## NiPt (R-3m), (10-10) surface, 3.9 Å film
DFT-PBEsol results
density of states N(E) averaged over approximately EF ± 0.2 eV: 1.821 states/eV per atom
DOS spin polarization near EF: -47.13 %
largest atomic spin magnetic moment: 0.862 Bohr magnetons

## monoclinic In2Ga3As5 (#5), (100) slab, 4.6 Å thin film
DFT-PBEsol results
surface energy σ: 0.92 J m-2

## orthorhombic ZrTiNbN3 (#44), (010) slab, 8.9 Å thin film
PET-OMAD-S (machine-learned potential) results
surface energy σ: 1.24 J m-2

## orthorhombic CrMnO4 (#65), neutral Mn antisite on the Cr site (Mn_Cr), 24-atom supercell, referenced to the pure elements
DFT-PBEsol results
remark: doubtful: it includes the strain energy of another functional's geometry
E_form: 0.60 eV

## TiNiAl2 (I4/mmm), (100) surface, 6.5 Å film
MEAM (force field) results
surface energy σ: 1.30 J m-2

## cubic perovskite BaMoO3 (Pm-3m), neutral Ba-on-Mo antisite, 35-atom cell
DFT-r2SCAN results
density of states N(E) averaged over approximately EF ± 0.4 eV: 0.329 states/eV per atom

## monoclinic MnNiCl2I2 (#8), ultrathin sheet, thickness 1 layer
DFT (LDA) results
cleavage energy Ecl: 0.18 J m-2

## cubic MoAl12 (#204), (001) slab, 11.3 Å thin film
rev-vdW-DF2 results
calculated band gap: 0.00 eV

## triclinic K3Na3B2S6 (#2), neutral B antisite on the S site (B_S) (site 1 of 3), supercell size: 28 atoms
DFT-HSE06 results
calculated E_LUMO − E_HOMO: 1.653 eV
M_tot per cell: 1 Bohr magnetons
largest atomic spin magnetic moment: 0.196 Bohr magnetons

## rhombohedral In4AlP3Sb2 (#160), (010) slab, 4.3 Å thin film
SevenNet-0 (machine-learned potential) results
surface energy σ: 0.36 J m-2

## orthorhombic IrPdSi2 (#31), (100) slab, 5.3 Å thin film
DFT-PBE results
remark: doubtful: it includes the strain energy of another functional's geometry
surface energy σ: 1.80 J m-2

## trigonal Ga2AlP3 (#156)
DFT-PBE results
lattice constant a: 3.882 Å
c-axis length: 19.17 Å